Computed values

Task: estimate the detailed balance with unit sticking on RPBE//rev-vdW-DF2 result for SiBr3Cl adsorbed on Mo/Si-terminated tetragonal MoSi2(110) (remark: the same calculation in rev-vdW-DF2 missed its lab check on binding energies).
Answer: base-10 logarithm of the desorption rate constant in s⁻¹ at 200 °C 7.6, base-10 logarithm of the desorption rate constant in s⁻¹ at 300 °C 9.1 and base-10 logarithm of the desorption rate constant in s⁻¹ at 400 °C 10.2

Task: estimate the detailed balance with unit sticking on optB88-vdW//rev-vdW-DF2 result for CFCOH/Cu(111) (remark: the same calculation in rev-vdW-DF2 missed its lab check on binding energies).
Answer: base-10 logarithm of the desorption rate constant in s⁻¹ at 200 °C -9.2, base-10 logarithm of the desorption rate constant in s⁻¹ at 300 °C -4.5 and base-10 logarithm of the desorption rate constant in s⁻¹ at 400 °C -1.2

Q: What does detailed balance with unit sticking on RPBE//rev-vdW-DF2 give for HCHO/Mo(110) (remark: the same calculation in rev-vdW-DF2 missed its lab check on binding energies)?
A: The base-10 logarithm of the desorption rate constant in s⁻¹ at 200 °C is 1.0, the base-10 logarithm of the desorption rate constant in s⁻¹ at 300 °C is 3.8 and the base-10 logarithm of the desorption rate constant in s⁻¹ at 400 °C is 5.8.

Task: estimate the detailed balance with unit sticking on rev-vdW-DF2 result for CH2CHCCH on Al-terminated Al3Ta(110) (remark: this method missed its lab check on binding energies).
Answer: base-10 logarithm of the desorption rate constant in s⁻¹ at 200 °C -3.3, base-10 logarithm of the desorption rate constant in s⁻¹ at 300 °C 0.6 and base-10 logarithm of the desorption rate constant in s⁻¹ at 400 °C 3.4

Q: What does detailed balance with unit sticking on rev-vdW-DF2 give for HCl/Ru(0001) (remark: this method missed its lab check on binding energies; some starts fell apart, so it may be short-lived)?
A: The base-10 logarithm of the desorption rate constant in s⁻¹ at 200 °C is 10.6, the base-10 logarithm of the desorption rate constant in s⁻¹ at 300 °C is 11.1 and the base-10 logarithm of the desorption rate constant in s⁻¹ at 400 °C is 11.4.

Task: estimate the detailed balance with unit sticking on optB88-vdW//rev-vdW-DF2 result for SiO/Rh(211) (remark: the same calculation in rev-vdW-DF2 missed its lab check on binding energies).
Answer: base-10 logarithm of the desorption rate constant in s⁻¹ at 200 °C -22.9, base-10 logarithm of the desorption rate constant in s⁻¹ at 300 °C -16.0 and base-10 logarithm of the desorption rate constant in s⁻¹ at 400 °C -11.2

Task: estimate the detailed balance with unit sticking on rev-vdW-DF2 result for SiF3N(CH3)2 on Si-terminated TaSi2(10-12) (remark: this method missed its lab check on binding energies).
Answer: base-10 logarithm of the desorption rate constant in s⁻¹ at 200 °C 11.9, base-10 logarithm of the desorption rate constant in s⁻¹ at 300 °C 12.8 and base-10 logarithm of the desorption rate constant in s⁻¹ at 400 °C 13.4

Task: estimate the detailed balance with unit sticking on rev-vdW-DF2 result for SiI2 on CsCl-structured RuSi(110), mixed Ru/Si termination (remark: this method missed its lab check on binding energies; some starts fell apart, so it may be short-lived).
Answer: base-10 logarithm of the desorption rate constant in s⁻¹ at 200 °C -11.1, base-10 logarithm of the desorption rate constant in s⁻¹ at 300 °C -6.3 and base-10 logarithm of the desorption rate constant in s⁻¹ at 400 °C -2.9

Task: estimate the detailed balance with unit sticking on optB88-vdW//rev-vdW-DF2 result for Ir(CH2CHCH2)(CO)3/Ir(111) (remark: the same calculation in rev-vdW-DF2 missed its lab check on binding energies; a bond is so stretched that an adsorbate may be little more than its pieces; a ligand is bound by another atom than usual; some starts fell apart, so it may be short-lived).
Answer: base-10 logarithm of the desorption rate constant in s⁻¹ at 200 °C -19.6, base-10 logarithm of the desorption rate constant in s⁻¹ at 300 °C -12.7 and base-10 logarithm of the desorption rate constant in s⁻¹ at 400 °C -7.8

Task: estimate the detailed balance with unit sticking on rev-vdW-DF2 result for Al/Co-terminated CoAl(110) with adsorbed Al(CH3)2F (remark: this method missed its lab check on binding energies; some starts fell apart, so it may be short-lived).
Answer: base-10 logarithm of the desorption rate constant in s⁻¹ at 200 °C 4.7, base-10 logarithm of the desorption rate constant in s⁻¹ at 300 °C 6.9 and base-10 logarithm of the desorption rate constant in s⁻¹ at 400 °C 8.4

Q: What does detailed balance with unit sticking on r²SCAN+rVV10//rev-vdW-DF2 give for SiH3N(CH3)2 on the Si/Ti-terminated C54 TiSi2(131) surface (a < b < c setting) (remark: the same calculation in rev-vdW-DF2 missed its lab check on binding energies; some starts fell apart, so it may be short-lived)?
A: The base-10 logarithm of the desorption rate constant in s⁻¹ at 200 °C is -2.0, the base-10 logarithm of the desorption rate constant in s⁻¹ at 300 °C is 1.6 and the base-10 logarithm of the desorption rate constant in s⁻¹ at 400 °C is 4.0.

Q: What does detailed balance with unit sticking on rev-vdW-DF2 give for RuO4 adsorbed on Al-terminated RuAl(100) (remark: this method missed its lab check on binding energies; the surface itself rearranges)?
A: The base-10 logarithm of the desorption rate constant in s⁻¹ at 200 °C is -65.1, the base-10 logarithm of the desorption rate constant in s⁻¹ at 300 °C is -50.6 and the base-10 logarithm of the desorption rate constant in s⁻¹ at 400 °C is -40.4.

Task: estimate the detailed balance with unit sticking on RPBE//rev-vdW-DF2 result for SiH3CH2CHCH2 on the Ni/Si-terminated NiSi(010) surface (b < a < c setting) (remark: the same calculation in rev-vdW-DF2 missed its lab check on binding energies).
Answer: base-10 logarithm of the desorption rate constant in s⁻¹ at 200 °C 5.3, base-10 logarithm of the desorption rate constant in s⁻¹ at 300 °C 7.9 and base-10 logarithm of the desorption rate constant in s⁻¹ at 400 °C 9.7

Q: What does detailed balance with unit sticking on optB88-vdW//rev-vdW-DF2 give for Al(acac)(CH3)2 adsorbed on Al-terminated θ-CuAl2(001) (acac: acetylacetonate) (remark: the same calculation in rev-vdW-DF2 missed its lab check on binding energies)?
A: The base-10 logarithm of the desorption rate constant in s⁻¹ at 200 °C is -2.0, the base-10 logarithm of the desorption rate constant in s⁻¹ at 300 °C is 1.9 and the base-10 logarithm of the desorption rate constant in s⁻¹ at 400 °C is 4.6.

Task: estimate the detailed balance with unit sticking on RPBE//rev-vdW-DF2 result for MoCl4 adsorbed on Si-terminated Mo5Si3(110) (remark: the same calculation in rev-vdW-DF2 missed its lab check on binding energies; a bond is so stretched that an adsorbate may be little more than its pieces; some starts fell apart, so it may be short-lived).
Answer: base-10 logarithm of the desorption rate constant in s⁻¹ at 200 °C 0.8, base-10 logarithm of the desorption rate constant in s⁻¹ at 300 °C 3.9 and base-10 logarithm of the desorption rate constant in s⁻¹ at 400 °C 6.0

Task: estimate the detailed balance with unit sticking on RPBE//rev-vdW-DF2 result for N2H4 adsorbed on the nitrogen-terminated (10-11) face of epsilon-phase TaN (remark: the same calculation in rev-vdW-DF2 missed its lab check on binding energies).
Answer: base-10 logarithm of the desorption rate constant in s⁻¹ at 200 °C 5.8, base-10 logarithm of the desorption rate constant in s⁻¹ at 300 °C 7.8 and base-10 logarithm of the desorption rate constant in s⁻¹ at 400 °C 9.2

Task: estimate the detailed balance with unit sticking on rev-vdW-DF2 result for Al/Ni-terminated NiAl(110) with adsorbed CH3CH(CH3)NCHCHNC(CH2)CH3 (remark: this method missed its lab check on binding energies).
Answer: base-10 logarithm of the desorption rate constant in s⁻¹ at 200 °C -5.8, base-10 logarithm of the desorption rate constant in s⁻¹ at 300 °C -1.1 and base-10 logarithm of the desorption rate constant in s⁻¹ at 400 °C 2.1